Compound	Space group	System	Functional	Result
HfSnSe4	C2/m	+2.4% biaxial strain in the (100) plane	r²SCAN+rVV10	calculated bandgap 0.38 eV
AlBN2	P3m1, No. 156	-	GW (G0W0@PBE)	calculated bandgap 5.57 eV
HfNb2TiC4	C2/m, No. 12	biaxial ε∥ = -1%, (100) plane	r²SCAN	cell length a 10.59 Å; b lattice parameter 3.139 Å; cell length c 5.435 Å; calculated density 8.588 g/cm3; average nearest-neighbour interatomic distance 2.208 Å; smallest first-neighbour distance of titanium 2.213 Å
RbAlO2	Fd-3m, No. 227	in the unit cell of CsAlO2	HSE06@PBE	calculated bandgap 4.96 eV